According to LAK ΔSCF on r2SCAN geometries, a Ga atom (neighbours O at 1.84, 1.85 and 1.85 Å; H at 1.56 Å; nearest metal Ga at 2.96 Å; 1.56 Å from the defect) at interstitial H (charge -1; as H on metal; nearest metals Ga at 1.6 Å, Zn at 1.8 Å, Ga at 3.1 Å, In at 3.2 Å and Ga at 3.3 Å) in non-crystalline In–Ga–Zn oxide with [In]:[Ga]:[Zn] = 1:3:2 (remark: not checked against measurements; a learned potential made the glass; usually not the lowest form at this charge; without the cell's charged background, about 0.2 eV higher per unit of positive charge) has a Ga 2p chemical shift in binding energy, referenced to the average of all Ga sites in the defect-free film of -0.09 eV. At the PBE0-D3(BJ)/SMD//B3LYP-D4 with no outer waters level, the aqueous conversion of [Fe(H3SiO4)(OH)(H2O)4] (octahedral, quintet, ligand bound by 1 O, protonated at O ×3) to [Fe(H3SiO4)(OH)(H2O)2] (tetrahedral, quintet, ligand bound by 1 O, protonated at O ×3) (balanced by liquid water; ligand, in any protonation state: silicate) (remark: not checked against measurements) shows a ΔG° at 25 °C of -12.1 kJ mol⁻¹. At the r2SCAN level, the 12 Ga atoms in non-crystalline In–Ga–Zn oxide with [In]:[Ga]:[Zn] = 4:1:1 (non-defective cell, melt-quench realization 5) (remark: not checked against measurements; a learned potential made the glass) shows a one-sigma scatter of initial-state 1s BE shifts among Ga atoms of 0.18 eV, a most negative initial-state Ga 1s XPS chemical shift from the mean binding energy of -0.37 eV and a highest Ga 1s binding energy shift from the atoms' average in the initial-state approximation of 0.23 eV. According to r2SCAN ΔSCF on r2SCAN+rVV10 geometries, a C atom (bonded to 3 H and Al, and to Ru of the surface) of intact adsorbed AlMe2(OiPr) on bare RuAl(110) (coverage 1.00 per nm²) (remark: not checked against measurements; at best metastable, as a reacted form is lower) has a core-level C 1s binding-energy shift (relative to C bonded to 3 H and Al in gaseous AlMe2(OiPr), 1.95 Å from its heavy neighbour, after adding the adsorbate-free surface's work function) of -1.22 eV, an initial-state part of the C 1s shift (relative to C bonded to 3 H and Al in gaseous AlMe2(OiPr), 1.95 Å from its heavy neighbour, after adding the adsorbate-free surface's work function) of 1.66 eV and a final-state (screening) part of the C 1s shift (relative to C bonded to 3 H and Al in gaseous AlMe2(OiPr), 1.95 Å from its heavy neighbour, after adding the adsorbate-free surface's work function) of -2.88 eV.